Task: estimate the DFT (PBEsol) result for rock-salt MgO with 2 B on Mg sites and 1 Mg vacancy in a 16-formula-unit supercell (lowest arrangement found, stress-free, space group Fmm2, pseudocubic axes a ≤ b ≤ c, single domain at 0 K and fixed strain) (remark: the same calculation in r2SCAN+rVV10 missed its lab check; r2SCAN+rVV10 misses the rise in permittivity seen in real (Be,Mg)O films).
Answer: Tr(ε_static)/3 10.0, εs along a 8.93, static permittivity εb 8.93 and zero-frequency relative permittivity for E ∥ c 12.3

Task: estimate the r2SCAN meta-GGA result for polar orthorhombic Hf0.5Zr0.5O2 (space group Pca2_1) with 6.25% of the cations replaced by Sc and 3.12% of the anions replaced by H (stress-free, one quasi-random Hf15Zr15Sc2O62H2 cell).
Answer: mean static relative permittivity at constant strain 23.1, static k value along the long a-axis at fixed strain 20.1, static dielectric constant along b at fixed strain 24.5 and static relative permittivity εr along the polar c-axis at constant strain 24.8

Task: estimate the DFT-LDA result for monoclinic P21/c HfO2 co-doped with Si (6.25%) and Sn (6.25%) on the cation sublattice (stress-free, one quasi-random Hf28Si2Sn2O64 cell).
Answer: mean static relative permittivity at constant strain 17.8, minimum principal value of the static relative permittivity tensor at fixed strain 14.8, intermediate principal component of the static permittivity tensor (clamped) 17.5 and largest eigenvalue of the static dielectric tensor at fixed strain 21.1

Q: What does r2SCAN+rVV10 with PBEsol's Born charges and ε∞ give for rutile TiO2 with 1 Ti replaced by P and 1 O by N in a supercell of 16 formula units (lowest arrangement found, stress-free, space group Cm, the ideal rutile cell's axes a ≤ b, single domain at 0 K and fixed strain) (remark: this method missed its lab check; the rutile cell is partly reconstructed; the rutile cell can't hold a distortion that may lower it; the cell is polar, so this may be a frozen ferroelectric's response; undoped rutile TiO2 comes out much too soft)?
A: The Tr(ε_static)/3 is 96.5, the εs along a is 66.3, the static permittivity εb is 74.8 and the zero-frequency relative permittivity for E ∥ c is 149.

Task: estimate the DFT-LDA result for perovskite CaTiO3 with 1 In_Ti and 1 Nb_Ti substitutions in 8 formula units (lowest arrangement found, stress-free, space group P1, pseudocubic axes a ≤ b ≤ c, single domain at 0 K and fixed strain) (remark: the same calculation in r2SCAN+rVV10 missed its lab check; the cell is polar, so this may be a frozen ferroelectric's response; r2SCAN+rVV10 overestimates undoped CaTiO3's permittivity).
Answer: Tr(ε_static)/3 162, εs along a 164, static permittivity εb 225 and zero-frequency relative permittivity for E ∥ c 96.4

Task: estimate the r2SCAN meta-GGA result for Hf0.5Zr0.5O2 in the tetragonal P42/nmc structure with 3.12% N and 3.12% F on the anion sublattice (stress-free, one quasi-random Hf16Zr16O60N2F2 cell) (remark: the same calculation in r2SCAN+rVV10 missed its lab check; the tetragonal cell is distorted, and is tetragonal only on average).
Answer: mean static relative permittivity at constant strain 39.7, minimum principal value of the static relative permittivity tensor at fixed strain 19.4, intermediate principal component of the static permittivity tensor (clamped) 43.2 and largest eigenvalue of the static dielectric tensor at fixed strain 56.4

Q: What does r2SCAN+rVV10 with PBEsol's Born charges and ε∞ give for BaTiO3 perovskite (2 Nd_Ba + 1 Ba vacancy per 8 f.u.) (lowest arrangement found, stress-free, space group P4mm, pseudocubic axes a ≤ b ≤ c, single domain at 0 K and fixed strain) (remark: this method missed its lab check; a very soft mode makes the permittivity uncertain along one axis; the cell is polar, so this may be a frozen ferroelectric's response)?
A: The Tr(ε_static)/3 is 750, the εs along a is 1110, the static permittivity εb is 1110 and the zero-frequency relative permittivity for E ∥ c is 40.9.

Task: estimate the DFT-LDA result for TiO2:B (anatase, 3 B_Ti and 1 B_int in 12 formula units) (lowest arrangement found, stress-free, space group P1, the ideal anatase cell's axes a ≤ b, single domain at 0 K and fixed strain) (remark: the same calculation in r2SCAN+rVV10 missed its lab check).
Answer: Tr(ε_static)/3 21.1, εs along a 23.3, static permittivity εb 24.1 and zero-frequency relative permittivity for E ∥ c 16.0

Q: What does r2SCAN meta-GGA give for t-phase HfO2 (P42/nmc) with 12.5% La (cation-site basis) and 3.12% compensating O vacancies (O-site basis) (clamped to the polar phase's (001) plane at +2% biaxial strain, in its own lowest orientation, one quasi-random Hf28La4O62 cell) (remark: the same calculation in r2SCAN+rVV10 missed its lab check; the tetragonal cell is distorted, and is tetragonal only on average)?
A: The mean static relative permittivity at constant strain is 30.3, the out-of-plane static permittivity at fixed strain, fourfold axis in plane is 36.1, the minimum principal value of the static relative permittivity tensor at fixed strain is 22.7, the intermediate principal component of the static permittivity tensor (clamped) is 29.1 and the largest eigenvalue of the static dielectric tensor at fixed strain is 39.1.

Q: What does r2SCAN meta-GGA give for t-phase Hf0.25Zr0.75O2 (P42/nmc) with 6.25% Mg (cation-site basis) and 3.12% compensating O vacancies (O-site basis) (stress-free, one quasi-random Zr23Hf7Mg2O62 cell) (remark: the same calculation in r2SCAN+rVV10 missed its lab check; the tetragonal cell is distorted, and is tetragonal only on average)?
A: The mean static relative permittivity at constant strain is 31.9, the minimum principal value of the static relative permittivity tensor at fixed strain is 20.9, the intermediate principal component of the static permittivity tensor (clamped) is 34.2 and the largest eigenvalue of the static dielectric tensor at fixed strain is 40.7.

Task: estimate the DFT-LDA result for the 8-formula-unit perovskite SrZrO3 cell containing 2 Ga in place of Zr and 1 vacant O site (lowest arrangement found, stress-free, space group Amm2, pseudocubic axes a ≤ b ≤ c, single domain at 0 K and fixed strain) (remark: the same calculation in r2SCAN+rVV10 missed its lab check; the cell is polar, so this may be a frozen ferroelectric's response; its symmetry isn't settled).
Answer: Tr(ε_static)/3 34.6, εs along a 35.4, static permittivity εb 35.4 and zero-frequency relative permittivity for E ∥ c 32.9

Task: estimate the DFT-LDA result for Hf0.25Zr0.75O2:Si (Pca2₁, Si on 3.12% of cation sites) (stress-free, one quasi-random Zr24Hf7SiO64 cell).
Answer: mean static relative permittivity at constant strain 24.6, static k value along the long a-axis at fixed strain 20.8, static dielectric constant along b at fixed strain 26.9 and static relative permittivity εr along the polar c-axis at constant strain 26.1

Q: What does r2SCAN+rVV10 with PBEsol's Born charges and ε∞ give for the layered Ruddlesden-Popper perovskite Ca4Zr3O10 ((001) film at +2% biaxial strain, space group Pc, the ideal Ruddlesden-Popper cell's axes a ≤ b, single domain at 0 K and fixed strain) (remark: not checked against measurements; the Ruddlesden-Popper cell can't hold tilts that may lower it)?
A: The Tr(ε_static)/3 is 28.8, the static dielectric constant perpendicular to the film is 22.1, the εs along a is 32.2, the static permittivity εb is 32.2 and the zero-frequency relative permittivity for E ∥ c is 22.1.

Q: What does r2SCAN+rVV10 give for holmium-doped HfO2 in the polar Pca2_1 phase, Ho on 18.8% of cation sites with compensating V_O on 4.69% of O sites (stress-free, one quasi-random Hf26Ho6O61 cell) (remark: the polar phase is strongly distorted)?
A: The mean static relative permittivity at constant strain is 24.6, the static k value along the long a-axis at fixed strain is 20.7, the static dielectric constant along b at fixed strain is 23.5 and the static relative permittivity εr along the polar c-axis at constant strain is 29.7.

Q: What does DFT (PBEsol) give for polar orthorhombic (Pca21) ZrO2 with Si on 3.12% of the cation sites and Ce on 3.12% of the cation sites (stress-free, one quasi-random Zr30SiCeO64 cell)?
A: The mean static relative permittivity at constant strain is 27.9, the static k value along the long a-axis at fixed strain is 23.0, the static dielectric constant along b at fixed strain is 30.3 and the static relative permittivity εr along the polar c-axis at constant strain is 30.5.

Q: What does DFT-LDA give for perovskite SrTiO3 with 2 Ba for Sr and 2 Zr for Ti in 8 formula units (one quasi-random cell, stress-free, space group Cc, pseudocubic axes a ≤ b ≤ c, single domain at 0 K and fixed strain) (remark: the same calculation in r2SCAN+rVV10 missed its lab check; the cell is polar, so this may be a frozen ferroelectric's response; omits the quantum motion that keeps real SrTiO3 non-polar)?
A: The Tr(ε_static)/3 is 83.0, the εs along a is 97.3, the static permittivity εb is 97.3 and the zero-frequency relative permittivity for E ∥ c is 54.4.

Q: What does r2SCAN+rVV10 with PBEsol's Born charges and ε∞ give for perovskite SrTiO3 with 1 Bi_Sr and 1 Na_Sr substitutions in 8 formula units (lowest arrangement found, stress-free, space group P1, pseudocubic axes a ≤ b ≤ c, single domain at 0 K and fixed strain) (remark: this method missed its lab check; a very soft mode makes the permittivity uncertain along one axis; functionals disagree over twofold along one direction; functionals give different space groups; the cell is polar, so this may be a frozen ferroelectric's response; its force constants are noisier than usual; omits the quantum motion that keeps real SrTiO3 non-polar)?
A: The Tr(ε_static)/3 is 365, the εs along a is 181, the static permittivity εb is 850 and the zero-frequency relative permittivity for E ∥ c is 68.4.

Q: What does DFT-LDA give for tetragonal (P42/nmc) HfO2 with Y on 6.25% of the cation sites and H on 3.12% of the anion sites (stress-free, one quasi-random Hf30Y2O62H2 cell) (remark: the same calculation in r2SCAN+rVV10 missed its lab check; linear only in small fields)?
A: The mean static relative permittivity at constant strain is 46.1, the minimum principal value of the static relative permittivity tensor at fixed strain is 20.1, the intermediate principal component of the static permittivity tensor (clamped) is 54.9 and the largest eigenvalue of the static dielectric tensor at fixed strain is 63.3.

Q: What does HSE06 hybrid DFT give for ZrO2 in the tetragonal P42/nmc phase with 6.25% yttrium and 6.25% vanadium substitution on the cation sublattice (stress-free, one quasi-random Zr28Y2V2O64 cell) (remark: the same calculation in r2SCAN+rVV10 missed its lab check; the tetragonal cell is distorted, and is tetragonal only on average)?
A: The mean static relative permittivity at constant strain is 38.4, the minimum principal value of the static relative permittivity tensor at fixed strain is 23.7, the intermediate principal component of the static permittivity tensor (clamped) is 42.6 and the largest eigenvalue of the static dielectric tensor at fixed strain is 48.8.

Task: estimate the DFT (PBEsol) result for BaZrO3 (perovskite, 8 f.u. cell, 1 Ta in place of Zr, 1 N in place of O) (lowest arrangement found, stress-free, space group P4, pseudocubic axes a ≤ b ≤ c, single domain at 0 K and fixed strain) (remark: the same calculation in r2SCAN+rVV10 missed its lab check).
Answer: Tr(ε_static)/3 61.4, εs along a 65.0, static permittivity εb 65.0 and zero-frequency relative permittivity for E ∥ c 54.2

Task: estimate the r2SCAN meta-GGA result for polar orthorhombic (Pca21) Hf0.5Zr0.5O2 with La on 6.25% of the cation sites and Ta on 6.25% of the cation sites ((001) film at +2% biaxial strain, one quasi-random Hf14Zr14La2Ta2O64 cell) (remark: not checked against measurements).
Answer: mean static relative permittivity at constant strain 30.9, clamped out-of-plane dielectric constant of the film (static) 33.0, ε∞ (mean) 4.86, static k value along the long a-axis at fixed strain 22.4, static dielectric constant along b at fixed strain 37.4 and static relative permittivity εr along the polar c-axis at constant strain 33.0

Task: estimate the DFT (PBEsol) result for the tetragonal (P42/nmc) phase of HfO2 with cation-site Al on 3.12% of cation sites and anion-site H on 1.56% of anion sites (stress-free, one quasi-random Hf31AlO63H cell) (remark: the same calculation in r2SCAN+rVV10 missed its lab check; the tetragonal cell is distorted, and is tetragonal only on average).
Answer: mean static relative permittivity at constant strain 29.4, minimum principal value of the static relative permittivity tensor at fixed strain 18.7, intermediate principal component of the static permittivity tensor (clamped) 31.8 and largest eigenvalue of the static dielectric tensor at fixed strain 37.5

Q: What does r2SCAN meta-GGA give for polar orthorhombic (Pca21) ZrO2 with Ge on 3.12% of the cation sites and Ce on 3.12% of the cation sites (stress-free, one quasi-random Zr30GeCeO64 cell)?
A: The mean static relative permittivity at constant strain is 26.9, the static k value along the long a-axis at fixed strain is 21.9, the static dielectric constant along b at fixed strain is 29.1 and the static relative permittivity εr along the polar c-axis at constant strain is 29.7.

Q: What does r2SCAN+rVV10 give for tetragonal (P42/nmc) ZrO2 with Al on 12.5% of the cation sites and compensating vacancies on 3.12% of the O sites (clamped to the polar phase's (001) plane at 0% biaxial strain, in its own lowest orientation, one quasi-random Zr28Al4O62 cell) (remark: this method missed its lab check; the tetragonal cell is distorted, and is tetragonal only on average)?
A: The mean static relative permittivity at constant strain is 27.5, the out-of-plane static permittivity at fixed strain, fourfold axis in plane is 31.2, the minimum principal value of the static relative permittivity tensor at fixed strain is 21.4, the intermediate principal component of the static permittivity tensor (clamped) is 28.4 and the largest eigenvalue of the static dielectric tensor at fixed strain is 32.6.